Calculated properties

- Ac2GaRhO6 in R-3: DFT-r2SCAN volume 13 Å³/atom
- MgPd₂Cd₂ in I4/mmm: DFT-PBEsol volume 17 Å³/atom